Relaxed structures from a DFT study of Rh(cyclo[CH2CHCHCHCHCH])(MeCp) adsorbed on Rh(100)

They can include metastable forms and reference structures, such as a clean host or a free molecule. Learned potentials proposed many of the starting structures, and made any amorphous part.

A slab (C12H14Rh126), relaxed in rev-vdW-DF2 with the first 75 atoms held:
152
Lattice="13.4753 0 0 0 13.4753 0 0 0 25" pbc="T T F"
Rh 0 0 6
Rh 2.695 0 6
Rh 5.39 0 6
Rh 8.085 0 6
Rh 10.78 0 6
Rh 0 2.695 6
Rh 2.695 2.695 6
Rh 5.39 2.695 6
Rh 8.085 2.695 6
Rh 10.78 2.695 6
Rh 0 5.39 6
Rh 2.695 5.39 6
Rh 5.39 5.39 6
Rh 8.085 5.39 6
Rh 10.78 5.39 6
Rh 0 8.085 6
Rh 2.695 8.085 6
Rh 5.39 8.085 6
Rh 8.085 8.085 6
Rh 10.78 8.085 6
Rh 0 10.78 6
Rh 2.695 10.78 6
Rh 5.39 10.78 6
Rh 8.085 10.78 6
Rh 10.78 10.78 6
Rh 1.348 1.348 7.906
Rh 4.043 1.348 7.906
Rh 6.738 1.348 7.906
Rh 9.433 1.348 7.906
Rh 12.128 1.348 7.906
Rh 1.348 4.043 7.906
Rh 4.043 4.043 7.906
Rh 6.738 4.043 7.906
Rh 9.433 4.043 7.906
Rh 12.128 4.043 7.906
Rh 1.348 6.738 7.906
Rh 4.043 6.738 7.906
Rh 6.738 6.738 7.906
Rh 9.433 6.738 7.906
Rh 12.128 6.738 7.906
Rh 1.348 9.433 7.906
Rh 4.043 9.433 7.906
Rh 6.738 9.433 7.906
Rh 9.433 9.433 7.906
Rh 12.128 9.433 7.906
Rh 1.348 12.128 7.906
Rh 4.043 12.128 7.906
Rh 6.738 12.128 7.906
Rh 9.433 12.128 7.906
Rh 12.128 12.128 7.906
Rh 0 0 9.811
Rh 2.695 0 9.811
Rh 5.39 0 9.811
Rh 8.085 0 9.811
Rh 10.78 0 9.811
Rh 0 2.695 9.811
Rh 2.695 2.695 9.811
Rh 5.39 2.695 9.811
Rh 8.085 2.695 9.811
Rh 10.78 2.695 9.811
Rh 0 5.39 9.811
Rh 2.695 5.39 9.811
Rh 5.39 5.39 9.811
Rh 8.085 5.39 9.811
Rh 10.78 5.39 9.811
Rh 0 8.085 9.811
Rh 2.695 8.085 9.811
Rh 5.39 8.085 9.811
Rh 8.085 8.085 9.811
Rh 10.78 8.085 9.811
Rh 0 10.78 9.811
Rh 2.695 10.78 9.811
Rh 5.39 10.78 9.811
Rh 8.085 10.78 9.811
Rh 10.78 10.78 9.811
Rh 1.342 1.347 11.724
Rh 4.049 1.332 11.74
Rh 1.349 4.041 11.721
Rh 4.049 4.032 11.721
Rh 6.745 4.042 11.735
Rh 9.437 4.03 11.727
Rh 12.127 4.04 11.747
Rh 1.348 6.738 11.721
Rh 4.04 6.735 11.718
Rh 6.736 6.736 11.722
Rh 9.449 6.74 11.716
Rh 12.135 6.734 11.731
Rh 1.349 9.434 11.723
Rh 4.046 9.44 11.733
Rh 6.727 9.427 11.726
Rh 9.434 9.439 11.719
Rh 12.132 9.435 11.719
Rh 1.346 12.129 11.722
Rh 4.047 12.134 11.745
Rh 6.725 12.124 11.733
Rh 12.126 12.135 11.723
Rh 6.741 1.329 11.76
Rh 9.425 1.345 11.768
Rh 12.114 1.364 11.751
Rh 9.418 12.14 11.752
Rh 0.032 5.394 13.548
Rh 5.374 5.377 13.544
Rh 5.385 8.037 13.546
Rh 2.691 8.082 13.548
Rh 8.093 8.077 13.52
Rh 10.788 8.112 13.536
Rh 2.669 10.774 13.546
Rh 2.675 13.472 13.548
Rh -0.001 0 13.56
Rh 0.029 2.693 13.554
Rh 2.696 2.698 13.551
Rh 5.349 2.728 13.573
Rh 8.115 2.785 13.642
Rh 2.701 5.389 13.555
Rh 8.122 5.43 13.585
Rh 10.789 5.418 13.595
Rh 0.003 8.088 13.552
Rh 8.078 10.731 13.574
Rh 10.798 10.776 13.551
Rh 13.471 10.783 13.553
Rh 10.794 13.454 13.554
Rh 10.781 2.69 13.671
Rh 5.353 10.702 13.671
Rh 5.36 13.43 13.704
Rh 8.113 13.383 13.697
Rh 6.729 1.468 15.312
C 10.176 5.305 15.629
C 8.712 5.47 15.63
C 7.511 10.88 15.589
C 7.611 12.354 15.589
C 9.892 2.808 15.685
C 8.42 2.988 15.727
C 10.732 3.972 15.703
C 6.081 10.517 15.698
C 5.306 11.737 15.685
C 6.214 12.895 15.681
H 6.051 8.357 15.899
H 11.763 3.863 16.044
H 10.785 6.118 16.046
H 8.396 6.463 15.981
H 10.302 1.873 16.081
H 8.259 10.282 16.125
H 4.285 11.801 16.063
H 6.87 4.446 16.164
H 8.401 12.794 16.211
C 7.957 4.33 16.285
H 8.012 2.154 16.439
H 4.541 9.169 16.406
C 5.635 9.261 16.393
H 5.966 0.175 16.527
H 8.162 4.348 17.382
H 6.002 9.254 17.437

A slab (C12H14Rh126), relaxed in rev-vdW-DF2 with the first 75 atoms held:
152
Lattice="13.4753 0 0 0 13.4753 0 0 0 25" pbc="T T F"
Rh 0 0 6
Rh 2.695 0 6
Rh 5.39 0 6
Rh 8.085 0 6
Rh 10.78 0 6
Rh 0 2.695 6
Rh 2.695 2.695 6
Rh 5.39 2.695 6
Rh 8.085 2.695 6
Rh 10.78 2.695 6
Rh 0 5.39 6
Rh 2.695 5.39 6
Rh 5.39 5.39 6
Rh 8.085 5.39 6
Rh 10.78 5.39 6
Rh 0 8.085 6
Rh 2.695 8.085 6
Rh 5.39 8.085 6
Rh 8.085 8.085 6
Rh 10.78 8.085 6
Rh 0 10.78 6
Rh 2.695 10.78 6
Rh 5.39 10.78 6
Rh 8.085 10.78 6
Rh 10.78 10.78 6
Rh 1.348 1.348 7.906
Rh 4.043 1.348 7.906
Rh 6.738 1.348 7.906
Rh 9.433 1.348 7.906
Rh 12.128 1.348 7.906
Rh 1.348 4.043 7.906
Rh 4.043 4.043 7.906
Rh 6.738 4.043 7.906
Rh 9.433 4.043 7.906
Rh 12.128 4.043 7.906
Rh 1.348 6.738 7.906
Rh 4.043 6.738 7.906
Rh 6.738 6.738 7.906
Rh 9.433 6.738 7.906
Rh 12.128 6.738 7.906
Rh 1.348 9.433 7.906
Rh 4.043 9.433 7.906
Rh 6.738 9.433 7.906
Rh 9.433 9.433 7.906
Rh 12.128 9.433 7.906
Rh 1.348 12.128 7.906
Rh 4.043 12.128 7.906
Rh 6.738 12.128 7.906
Rh 9.433 12.128 7.906
Rh 12.128 12.128 7.906
Rh 0 0 9.811
Rh 2.695 0 9.811
Rh 5.39 0 9.811
Rh 8.085 0 9.811
Rh 10.78 0 9.811
Rh 0 2.695 9.811
Rh 2.695 2.695 9.811
Rh 5.39 2.695 9.811
Rh 8.085 2.695 9.811
Rh 10.78 2.695 9.811
Rh 0 5.39 9.811
Rh 2.695 5.39 9.811
Rh 5.39 5.39 9.811
Rh 8.085 5.39 9.811
Rh 10.78 5.39 9.811
Rh 0 8.085 9.811
Rh 2.695 8.085 9.811
Rh 5.39 8.085 9.811
Rh 8.085 8.085 9.811
Rh 10.78 8.085 9.811
Rh 0 10.78 9.811
Rh 2.695 10.78 9.811
Rh 5.39 10.78 9.811
Rh 8.085 10.78 9.811
Rh 10.78 10.78 9.811
Rh 1.351 1.349 11.721
Rh 4.045 1.343 11.722
Rh 6.75 1.329 11.749
Rh 9.439 1.326 11.732
Rh 12.128 1.339 11.739
Rh 1.349 4.044 11.724
Rh 4.04 4.044 11.72
Rh 6.734 4.038 11.72
Rh 12.134 4.046 11.731
Rh 9.439 4.053 11.719
Rh 1.351 6.738 11.724
Rh 4.046 6.75 11.74
Rh 6.724 6.734 11.726
Rh 9.435 6.744 11.723
Rh 12.133 6.74 11.718
Rh 1.349 9.435 11.719
Rh 4.039 9.435 11.743
Rh 6.727 9.431 11.723
Rh 9.426 9.44 11.745
Rh 12.132 9.434 11.712
Rh 1.346 12.133 11.725
Rh 4.043 12.123 11.741
Rh 12.12 12.141 11.743
Rh 6.74 12.134 11.761
Rh 9.429 12.136 11.783
Rh 0.02 2.703 13.548
Rh 0.002 5.395 13.549
Rh 5.388 5.36 13.539
Rh 8.089 5.39 13.526
Rh 10.787 5.426 13.545
Rh 2.664 8.087 13.548
Rh 10.798 8.094 13.545
Rh 0.02 0.011 13.554
Rh 2.695 0.001 13.56
Rh 5.375 0.021 13.557
Rh 2.699 2.695 13.553
Rh 5.374 2.697 13.551
Rh 8.103 2.717 13.561
Rh 10.77 2.713 13.565
Rh 2.694 5.39 13.555
Rh 8.067 8.048 13.587
Rh 13.471 8.087 13.555
Rh 7.992 10.696 13.634
Rh 0 10.775 13.55
Rh 2.664 10.787 13.554
Rh 5.38 10.778 13.618
Rh 10.842 10.752 13.568
Rh 5.373 8.052 13.651
Rh 8.038 0.098 13.753
Rh 10.869 0.079 13.767
Rh 9.449 12.013 15.23
C 8.742 2.464 15.543
C 10.236 2.483 15.582
C 6.049 10.426 15.637
C 6.153 7.912 15.673
C 7.62 7.963 15.658
C 5.4 9.128 15.703
C 7.533 10.464 15.709
C 8.295 1.077 15.782
C 10.664 1.068 15.771
H 8.202 3.289 16.031
H 5.67 6.995 16.03
H 8.094 7.036 16.009
H 4.363 9.101 16.044
H 10.588 4.566 16.109
H 5.505 11.266 16.09
C 9.481 0.303 16.227
H 11.635 0.893 16.247
H 9.283 9.256 16.177
H 7.321 0.913 16.253
H 12.014 3.513 16.308
C 8.188 9.218 16.293
H 7.824 11.385 16.298
C 10.919 3.555 16.407
H 9.487 13.358 17.254
H 7.984 9.19 17.39
H 10.663 3.417 17.475

A slab (C12H14Rh126), relaxed in rev-vdW-DF2 with the first 75 atoms held:
152
Lattice="13.4753 0 0 0 13.4753 0 0 0 25" pbc="T T F"
Rh 0 0 6
Rh 2.695 0 6
Rh 5.39 0 6
Rh 8.085 0 6
Rh 10.78 0 6
Rh 0 2.695 6
Rh 2.695 2.695 6
Rh 5.39 2.695 6
Rh 8.085 2.695 6
Rh 10.78 2.695 6
Rh 0 5.39 6
Rh 2.695 5.39 6
Rh 5.39 5.39 6
Rh 8.085 5.39 6
Rh 10.78 5.39 6
Rh 0 8.085 6
Rh 2.695 8.085 6
Rh 5.39 8.085 6
Rh 8.085 8.085 6
Rh 10.78 8.085 6
Rh 0 10.78 6
Rh 2.695 10.78 6
Rh 5.39 10.78 6
Rh 8.085 10.78 6
Rh 10.78 10.78 6
Rh 1.348 1.348 7.906
Rh 4.043 1.348 7.906
Rh 6.738 1.348 7.906
Rh 9.433 1.348 7.906
Rh 12.128 1.348 7.906
Rh 1.348 4.043 7.906
Rh 4.043 4.043 7.906
Rh 6.738 4.043 7.906
Rh 9.433 4.043 7.906
Rh 12.128 4.043 7.906
Rh 1.348 6.738 7.906
Rh 4.043 6.738 7.906
Rh 6.738 6.738 7.906
Rh 9.433 6.738 7.906
Rh 12.128 6.738 7.906
Rh 1.348 9.433 7.906
Rh 4.043 9.433 7.906
Rh 6.738 9.433 7.906
Rh 9.433 9.433 7.906
Rh 12.128 9.433 7.906
Rh 1.348 12.128 7.906
Rh 4.043 12.128 7.906
Rh 6.738 12.128 7.906
Rh 9.433 12.128 7.906
Rh 12.128 12.128 7.906
Rh 0 0 9.811
Rh 2.695 0 9.811
Rh 5.39 0 9.811
Rh 8.085 0 9.811
Rh 10.78 0 9.811
Rh 0 2.695 9.811
Rh 2.695 2.695 9.811
Rh 5.39 2.695 9.811
Rh 8.085 2.695 9.811
Rh 10.78 2.695 9.811
Rh 0 5.39 9.811
Rh 2.695 5.39 9.811
Rh 5.39 5.39 9.811
Rh 8.085 5.39 9.811
Rh 10.78 5.39 9.811
Rh 0 8.085 9.811
Rh 2.695 8.085 9.811
Rh 5.39 8.085 9.811
Rh 8.085 8.085 9.811
Rh 10.78 8.085 9.811
Rh 0 10.78 9.811
Rh 2.695 10.78 9.811
Rh 5.39 10.78 9.811
Rh 8.085 10.78 9.811
Rh 10.78 10.78 9.811
Rh 1.344 1.345 11.723
Rh 4.04 1.347 11.725
Rh 6.734 1.342 11.722
Rh 9.432 1.345 11.72
Rh 12.125 1.349 11.727
Rh 1.337 4.038 11.728
Rh 4.053 4.043 11.747
Rh 6.727 4.048 11.742
Rh 9.431 4.049 11.735
Rh 12.108 4.046 11.739
Rh 1.341 6.739 11.719
Rh 4.069 6.736 11.74
Rh 9.431 6.737 11.729
Rh 12.115 6.733 11.742
Rh 1.351 9.441 11.723
Rh 6.727 9.427 11.739
Rh 9.436 9.43 11.735
Rh 12.123 9.439 11.728
Rh 1.347 12.131 11.723
Rh 4.043 12.125 11.726
Rh 6.735 12.129 11.725
Rh 9.434 12.129 11.723
Rh 12.128 12.131 11.727
Rh 6.725 6.734 11.769
Rh 4.058 9.429 11.751
Rh 2.683 2.679 13.546
Rh 8.087 2.672 13.548
Rh 13.47 5.381 13.535
Rh 0.005 8.101 13.523
Rh 8.115 8.155 13.549
Rh 8.09 10.795 13.547
Rh -0.001 0.002 13.555
Rh 2.694 0 13.556
Rh 8.084 -0.001 13.554
Rh 5.391 2.667 13.554
Rh 10.775 2.677 13.55
Rh 13.47 2.694 13.554
Rh 8.099 5.309 13.562
Rh 2.678 5.399 13.562
Rh 2.691 8.074 13.566
Rh 10.781 8.097 13.619
Rh 0.002 10.783 13.55
Rh 2.691 10.796 13.551
Rh 5.391 10.799 13.558
Rh 10.782 10.794 13.555
Rh 5.388 13.474 13.559
Rh 10.778 13.474 13.557
Rh 5.346 5.347 13.747
Rh 10.733 5.385 13.705
Rh 5.386 8.101 13.749
Rh 7.162 6.768 15.39
C 2.986 5.962 15.563
C 2.972 7.445 15.554
C 11.28 6.373 15.651
C 10.979 7.797 15.708
C 4.361 7.902 15.718
C 10.261 5.391 15.849
C 4.38 5.51 15.762
H 12.331 6.07 15.753
H 11.865 8.421 15.904
C 5.184 6.722 16.009
H 4.061 3.402 16.14
H 10.563 4.371 16.109
H 2.178 5.419 16.073
H 2.155 7.985 16.052
H 4.571 8.865 16.191
H 9.357 9.157 16.224
C 8.966 5.805 16.399
H 5.71 3.958 16.508
C 4.649 4.244 16.54
C 9.799 8.211 16.58
C 8.74 7.155 16.782
H 8.393 5.006 16.882
H 5.809 6.728 16.954
H 4.359 4.385 17.599
H 10.205 8.447 17.589
H 8.116 7.328 17.668

A slab (C12H14Rh126), relaxed in rev-vdW-DF2 with the first 75 atoms held:
152
Lattice="13.4753 0 0 0 13.4753 0 0 0 25" pbc="T T F"
Rh 0 0 6
Rh 2.695 0 6
Rh 5.39 0 6
Rh 8.085 0 6
Rh 10.78 0 6
Rh 0 2.695 6
Rh 2.695 2.695 6
Rh 5.39 2.695 6
Rh 8.085 2.695 6
Rh 10.78 2.695 6
Rh 0 5.39 6
Rh 2.695 5.39 6
Rh 5.39 5.39 6
Rh 8.085 5.39 6
Rh 10.78 5.39 6
Rh 0 8.085 6
Rh 2.695 8.085 6
Rh 5.39 8.085 6
Rh 8.085 8.085 6
Rh 10.78 8.085 6
Rh 0 10.78 6
Rh 2.695 10.78 6
Rh 5.39 10.78 6
Rh 8.085 10.78 6
Rh 10.78 10.78 6
Rh 1.348 1.348 7.906
Rh 4.043 1.348 7.906
Rh 6.738 1.348 7.906
Rh 9.433 1.348 7.906
Rh 12.128 1.348 7.906
Rh 1.348 4.043 7.906
Rh 4.043 4.043 7.906
Rh 6.738 4.043 7.906
Rh 9.433 4.043 7.906
Rh 12.128 4.043 7.906
Rh 1.348 6.738 7.906
Rh 4.043 6.738 7.906
Rh 6.738 6.738 7.906
Rh 9.433 6.738 7.906
Rh 12.128 6.738 7.906
Rh 1.348 9.433 7.906
Rh 4.043 9.433 7.906
Rh 6.738 9.433 7.906
Rh 9.433 9.433 7.906
Rh 12.128 9.433 7.906
Rh 1.348 12.128 7.906
Rh 4.043 12.128 7.906
Rh 6.738 12.128 7.906
Rh 9.433 12.128 7.906
Rh 12.128 12.128 7.906
Rh 0 0 9.811
Rh 2.695 0 9.811
Rh 5.39 0 9.811
Rh 8.085 0 9.811
Rh 10.78 0 9.811
Rh 0 2.695 9.811
Rh 2.695 2.695 9.811
Rh 5.39 2.695 9.811
Rh 8.085 2.695 9.811
Rh 10.78 2.695 9.811
Rh 0 5.39 9.811
Rh 2.695 5.39 9.811
Rh 5.39 5.39 9.811
Rh 8.085 5.39 9.811
Rh 10.78 5.39 9.811
Rh 0 8.085 9.811
Rh 2.695 8.085 9.811
Rh 5.39 8.085 9.811
Rh 8.085 8.085 9.811
Rh 10.78 8.085 9.811
Rh 0 10.78 9.811
Rh 2.695 10.78 9.811
Rh 5.39 10.78 9.811
Rh 8.085 10.78 9.811
Rh 10.78 10.78 9.811
Rh 6.729 1.343 11.73
Rh 9.425 1.345 11.722
Rh 1.339 1.362 11.746
Rh 4.043 1.352 11.725
Rh 12.143 1.353 11.747
Rh 1.346 4.033 11.746
Rh 4.05 4.044 11.722
Rh 6.745 4.045 11.724
Rh 9.448 4.045 11.745
Rh 12.129 4.029 11.734
Rh 1.359 6.745 11.727
Rh 4.049 6.744 11.721
Rh 6.743 6.74 11.725
Rh 9.444 6.724 11.744
Rh 12.128 6.747 11.726
Rh 1.349 9.438 11.721
Rh 4.048 9.435 11.727
Rh 6.748 9.441 11.747
Rh 9.431 9.422 11.748
Rh 12.12 9.439 11.735
Rh 1.346 12.138 11.723
Rh 4.041 12.131 11.725
Rh 6.735 12.122 11.745
Rh 9.415 12.104 11.697
Rh 12.13 12.13 11.744
Rh 8.078 2.71 13.543
Rh 2.727 5.404 13.541
Rh 13.47 5.408 13.538
Rh 0.005 8.114 13.543
Rh 0.021 0.007 13.59
Rh 2.688 0.001 13.556
Rh 5.364 0.008 13.554
Rh 2.725 2.701 13.55
Rh 5.401 2.696 13.556
Rh 10.743 2.687 13.557
Rh 5.401 5.391 13.554
Rh 8.082 5.388 13.566
Rh 2.695 8.091 13.553
Rh 5.392 8.084 13.557
Rh 8.087 8.052 13.553
Rh 10.789 8.06 13.555
Rh 0.025 10.792 13.552
Rh 2.692 10.782 13.557
Rh 5.364 10.783 13.552
Rh 10.789 10.779 13.62
Rh 10.738 13.412 13.588
Rh 8.091 13.471 13.588
Rh 10.824 5.338 13.679
Rh 8.063 10.762 13.658
Rh 0.084 2.768 13.793
Rh 11.958 1.391 15.319
C 13.043 5.082 15.579
C 10.54 11.457 15.641
C 10.2 12.916 15.568
C 8.713 13.039 15.574
C 0.273 3.802 15.743
C 11.58 5.138 15.709
C 9.264 10.739 15.662
C 8.17 11.676 15.655
H 1.357 3.893 15.883
H 0.124 5.981 15.9
H 11.238 6.147 15.993
H 9.184 9.718 16.036
H 8.24 0.384 16.126
H 7.19 11.464 16.087
H 9.918 3.788 16.189
H 12.635 11.516 16.178
H 10.727 0.087 16.332
H 11.874 9.918 16.393
C 13.113 2.758 16.538
C 11.708 11.001 16.48
C 10.912 4.067 16.58
C 11.74 2.834 16.883
H 0.304 2.073 17.075
H 11.519 11.237 17.546
H 10.697 4.547 17.56
H 11.405 2.278 17.767
